Task: estimate the HSE06 with spin-orbit coupling where it matters, at 300 K result for monoclinic Ba<sub>2</sub>O<sub>8</sub>Sn<sub>3</sub> (C2/m).
Answer: density-of-states mass of the electrons in HSE06 0.38 mₑ

Task: estimate the HSE06 with spin-orbit coupling where it matters, at 300 K result for Er2Ge2O7 (Fd-3m) (remark: without spin-orbit coupling).
Answer: density-of-states mass of the electrons in HSE06 0.34 mₑ

Task: estimate the HSE06 with spin-orbit coupling where it matters, at 300 K result for Lu3NbO7 (C2221).
Answer: density-of-states mass of the electrons in HSE06 1.81 mₑ

Task: estimate the HSE06 with spin-orbit coupling where it matters, at 300 K result for orthorhombic HfO<sub>5</sub>Y<sub>2</sub> (Cmcm).
Answer: density-of-states mass of the electrons in HSE06 0.51 mₑ

Q: What does HSE06 with spin-orbit coupling where it matters, at 300 K give for triclinic N<sub>2</sub>OTi<sub>2</sub> (P1)?
A: The density-of-states mass of the electrons in HSE06 is 0.80 mₑ.

Q: What does HSE06 with spin-orbit coupling where it matters, at 300 K give for aragonite CCaO<sub>3</sub> (Pnma)?
A: The density-of-states mass of the electrons in HSE06 is 0.99 mₑ.

Q: What does HSE06 with spin-orbit coupling where it matters, at 300 K give for triclinic Bi<sub>2</sub>La<sub>4</sub>O<sub>9</sub> (P1) (carriers: electrons)?
A: The density-of-states mass of the electrons in HSE06 is 1.49 mₑ.

Task: estimate the HSE06 with spin-orbit coupling where it matters, at 300 K result for Y3InO6 (R-3).
Answer: density-of-states mass of the electrons in HSE06 0.46 mₑ